Computed values

SnLi2F6 in C2/m, no. 12 / DFT-r2SCAN / lattice parameter a: 4.914 Å / lattice parameter b: 8.496 Å / c: 4.552 Å / crystallographic density D_x: 4.309 g/cm³ / ⟨d_NN⟩: 1.988 Å / mean Sn–neighbor distance (6 nearest neighbors): 1.987 Å
Ta2PtS4Se2, P substituting for Se (P(Se)) in a sheet, 1 in every 10 substituted / DFT-r2SCAN / lattice parameter a: 3.307 Å / lattice parameter b: 18.50 Å / height difference Δz between the highest and lowest atoms: 3.663 Å / average of the 3 shortest interatomic distances from the doping site: 2.488 Å / change in the in-plane area per atom: -0.812 %
AlNb2C MAX phase, Pb substituting for Al (Pb(Al)), 1 in every 8 substituted / DFT-r2SCAN / lattice parameter a: 3.122 Å / c: 14.01 Å / average of the 12 shortest interatomic distances from the doping site: 3.030 Å / relative change in volume per atom: 1.517 %
L12 Fe3Ga in Pm-3m, Si substituting for Ga, 1 in 8 / DFT-r2SCAN / lattice parameter a: 3.632 Å / average of the 12 shortest interatomic distances from the doping site: 2.546 Å / relative change in volume per atom: -0.746 %
PdSrGe3 in I4mm, no. 107, Cd substituting for Pd (Cd(Pd)), 1 in every 5 substituted / DFT-r2SCAN / lattice parameter a: 4.543 Å / c: 10.27 Å / average of the 5 shortest interatomic distances from the doping site: 2.700 Å / relative change in volume per atom: 2.500 %
CaMgAg4 in F-43m, Au substituting for Mg, 1 in 4 / DFT-r2SCAN / lattice parameter a: 7.876 Å / average of the 16 shortest interatomic distances from the doping site: 3.291 Å / relative change in volume per atom: -0.858 %
Al3Ru2 in I4/mmm, no. 139, Cd substituting for Ru (Cd(Ru)), 1 in every 10 substituted / DFT-r2SCAN / lattice parameter a: 3.093 Å / c: 14.48 Å / average of the 14 shortest interatomic distances from the doping site: 2.865 Å / relative change in volume per atom: 2.445 %
Sn4MoNb in I4/mcm, no. 140 / DFT-r2SCAN / lattice parameter a: 6.830 Å / c: 11.23 Å